r2SCAN+rVV10 gives the reaction HCl(g) → Cl(surface) + 1/2 H2(g) on Cl adsorbed on clean Rh(111), coverage 8.0 nm⁻² (lateral cell area of 0.75 nm²) (remark: this method missed its lab check; r2SCAN+rVV10's magnetism here may be an artefact) a ΔE_r averaged over coverage from 0 to this value of -1.07 eV.

rev-vdW-DF2 predicts that an ordered monolayer of the phosphonic acid C7H9O3P (R-PO(OH)2 → RPO3H* + ½ H2, R = benzyl) on Ir(111) (clean surface) (3.93 × 10¹⁴ molecules/cm², 2 per cell) (remark: this kind of calculation missed its lab check; such changes were mostly too negative) has a Φ_coated − Φ_uncoated of -2.27 eV.

r2SCAN+rVV10//rev-vdW-DF2 predicts that SiClOCH(CH3)2 adsorbed on Si/Ti-terminated Ti5Si3(0001) (remark: the same calculation in rev-vdW-DF2 missed its lab check; run without spin, with rev-vdW-DF2's change with spin added; the program warned about an electronic state) has a formation energy against CH4(g), H2O(g), SiH4(g), HCl(g) and H2(g) of -1.69 eV.

LDA + Landauer transport predicts that the B20 CoSi(001) / NaCl-type TaN(111) (7 atomic planes, N termination) / B20 CoSi(001) interface stack (bottom/middle/top, surface cell ratio 5:12:5, ε_max = 2.7%, in-plane rotation of close-packed rows between adjacent crystals 7° (lower interface), 7° (upper interface)) (remark: the same calculation in r2SCAN missed its lab check on sharp joins of pure metals; an idealized interface; a layer is distorted or partly rebuilt; sensitive to the cell, as the crystal has few channels; its magnetic state is unsure) has a spin-up specific resistance of 163 fΩ m² and a spin-down specific resistance of 163 fΩ m².

transition-state theory on RPBE with r2SCAN+rVV10's prefactor predicts that a single Pt atom adsorbed on the Au(111) surface at a biaxial tensile strain of 1.5% (remark: not checked against measurements; only a scale, as the barrier is under 3 kT) has an adatom hop rate per path along the easy diffusion direction at 400 °C of 1.3e+11 s⁻¹.

transition-state theory on RPBE with r2SCAN+rVV10's prefactor gives a single Al adatom at an A-type step on Al(111) with 50% Sb in the edge row, at every other site (remark: the same calculation in r2SCAN+rVV10 missed its lab check on barriers; the adatom is metastable, as it's lower once it enters or rearranges the surface; the added element's arrangement is assumed; the prefactor is assumed, and may be tenfold off; only a scale, as the barrier is under 3 kT) an exchange rate per path for step descent at 25 °C of 2e+12 s⁻¹, an exchange rate per path for step descent at 100 °C of 2.3e+12 s⁻¹, an exchange rate per path for step descent at 250 °C of 2.6e+12 s⁻¹ and an exchange rate per path for step descent at 400 °C of 2.8e+12 s⁻¹.

HSE06-D3(BJ)//r2SCAN+rVV10 with a CCSD(T) cluster correction predicts that the etch step (*O)2SiCl2 + HCl(g) + H2O(g) → (*O)SiCl3 + *OH + H2O(g) (HCl breaking the Si-O back bond, with H2O as the proton's relay) on α-quartz SiO2(0001) with 9.7 geminal silanols per nm² (1.44 nm² cell) (remark: not checked against measurements) has an E_rxn (non-interacting products minus non-interacting reactants) of 0.36 eV, an energy change on forming the adsorbed products from the separated reactants of 0.16 eV and an energy required to desorb the volatile reaction product of 0.20 eV.

rev-vdW-DF2 gives incoming H atom adsorbed on Mo(321) with 7.2 Br per nm² already on the surface (simulation cell of 1.11 nm² in the surface plane) a minimum adsorbate–surface H–Mo distance of 1.94 Å.

PBEsol ΔSCF on r2SCAN+rVV10 geometries gives a C atom (in C2H5; bonded to 2 H and C, and to 3 W of the surface; one of 2 alike) of the adsorbed product of the step ZnEt* → Zn* + Et* (earlier: ZnEt2 dissociates at its bond to Et) on adsorbate-free W (110) facet (areal coverage of 0.88 per square nanometer) (remark: not checked against measurements; the product may have lower forms) a C 1s core-level shift vs. C bonded to 3 H and C in gaseous DEZ (adsorbate-free surface work function added) of -0.53 eV.

optB86b-vdW on r2SCAN geometries predicts that Os interstitial migration in titanium carbide (TiC) (Fm-3m, no. 225) (remark: not checked against measurements) has a 3D migration barrier of 1.29 eV and a highest saddle-point energy along the Os diffusion path relative to bulk Os of 10.05 eV.

PBEsol on r2SCAN+rVV10 geometries gives a freestanding (-111)-oriented monoclinic Hf0.5Zr0.5O2 (P21/c) thin film with a thickness of 6 cation layers (planes alternating Hf and Zr, unpassivated, 2 Sc substituting Hf plus 1 O vacancy per 44 Å² surface cell, dopants mid-film) (remark: not checked against measurements) a ΔE_sol for host + bixbyite Sc2O3 → Sc-doped host + monoclinic HfO2 of 0.704 eV per Sc and a size of the change in the vacuum-level discontinuity caused by doping of 0.15 eV.

LAK on r2SCAN geometries gives rutile GeO2 (P42/mnm) with Hf on 6.25% of the Ge sites (2.2×10²¹ cm⁻³) (periodic array of neutral dopants, at the undoped r2SCAN lattice, no spin-orbit coupling) (remark: not checked against measurements) a calculated host E_g without dopants of 2.866 eV and a calculated E_LUMO − E_HOMO of the doped cell over the sampled k-points of 3.186 eV.

DFT-r2SCAN gives Au_Al substitutional defect at a 30° Shockley partial with Al core in aluminum antimonide (AlSb) (F-43m, no. 216) (Burgers vector 1/6⟨112⟩, line along ⟨110⟩, glide plane (111), core structure: glide set, with its core atoms paired along the line, one defect per 17.5 Å of line) (remark: this method missed its lab check in Si) a defect–dislocation interaction energy at E_F = E_g/2 above the VBM, attraction counted as positive, charge 0 at the core and -2 in bulk of 0.83 eV, a segregation energy to the dislocation for charge state 0, sign chosen so that positive means attraction of 1.37 eV, a segregation energy to the dislocation for charge state -1, sign chosen so that positive means attraction of 0.34 eV and a segregation energy to the dislocation for charge state -2, sign chosen so that positive means attraction of 0.00 eV.

DFT-PBEsol predicts that Hf interstitial migration in ZB indium phosphide (path: the lowest for long-range travel, charge +4) (remark: the same calculation in r2SCAN missed its lab check) has a ΔP_min, lowest principal value of the transition-state elastic dipole tensor less the orientational average of the ground-state one (P > 0 for expansion) of -4.1 eV, a ΔP_2 (ΔP_1 ≤ ΔP_2 ≤ ΔP_3), principal values of the saddle-point elastic dipole minus the orientation-averaged ground-state dipole, positive = expansive of 3.4 eV and a highest principal value of the activation elastic dipole tensor (saddle point minus orientation-averaged ground state, positive for expansion) of 3.4 eV.

harmonic transition-state theory on optB88-vdW//rev-vdW-DF2 predicts that the reaction AlH(CH3)2* → AlH(CH3)* + CH3* on the Al/Sc termination of Al3Sc(111) precovered by Br at 8.6 per nm² (simulation cell of 1.16 nm² in the surface plane) (remark: the same calculation in rev-vdW-DF2 missed its lab check on clean surfaces' barriers; no saddle, and the path may rise further) has a log10 of the rate constant of the forward reaction in s⁻¹ at 200 °C of -3.8, a log10 of the rate constant of the forward reaction in s⁻¹ at 300 °C of -0.5, a log10 of the rate constant of the forward reaction in s⁻¹ at 400 °C of 1.8 and a log10 of the reactive sticking probability at 300 °C, assuming no blocking by the layer of -11.2.

LAK on r2SCAN geometries predicts that an O atom (bonded to 2 Ga and 2 Zn; 3.03 Å from the defect) at an O vacancy holding one H (charge +1; as H on metal; the missing O was bonded to 2 Ga and 1 Zn; nearest metals Ga at 1.6 Å, Zn at 2.6 Å, Ga at 2.7 Å, Ga at 2.9 Å and Ga at 3.1 Å) in amorphous multicomponent oxide with In, Ga and Zn cations in a mole ratio of 1:2:1 (remark: such values missed their lab check; a learned potential made the glass) has a ¹⁷O quadrupole coupling constant (C_Q) of 3.53 MHz.